Computed values

clean Si(001)-2×1 at an in-plane strain of −1.5%, reaction SiHCl3(g) → SiHCl2* + Cl* (dissociative adsorption; the two halves go to the two atoms of one dimer) at whichever two nearby dimer atoms give the lowest path (bare Si and bare Si), surface supercell of 2.29 nm²
functional: transition-state theory on r2SCAN+rVV10
remark: this method missed its lab check on barriers
log10 of the rate constant of crossing the barrier in s⁻¹ (from the adsorbed state, 800 °C): 11.0
log10 of the rate constant of crossing the barrier in s⁻¹ (from the adsorbed state, 1000 °C): 11.1